| Formula | Space group | System | Theory | Remark | Result |
|---|---|---|---|---|---|
| Sn4Ge2Se3Te3 | P2/m, monoclinic | - | LDA | without LO-TO splitting | highest Γ-point phonon frequency 174 cm⁻¹ |
| FeZnO2 | C2/m | on the lattice of FeNiO2 | PBE | - | magnetic moment 0.00 μB per atom |
| Al4ZnMgO8 | Cm, monoclinic | - | r²SCAN | - | effective mass of electrons 0.38 m0 |
| PtHfS4 | P2/m, monoclinic | ε_biax = -0.8% in the (001) plane | PBEsol | - | directionally averaged hole effective mass (harmonic mean) 0.567 m0 |
| PbHg2P2 | P-4m2, tetragonal | - | AM05 | - | computed electronic band gap 0.00 eV |
| CsRbGe2I6 | Pm | - | r²SCAN | doubtful: it includes the strain energy of another functional's geometry | formation energy from the elements -1.03 eV per atom |
| AlGa2Sb3 | Imm2, orthorhombic | - | HSE06@PBE | - | computed E_g^dir 0.790 eV |
| CsPbF3 (caesium lead fluoride) | Pm-3m, cubic | constrained to the CsCaF3 lattice | PBEsol | - | avg. NN distance r_NN 2.434 Å; mean Pb-site bond distance (CN = 6) 2.248 Å |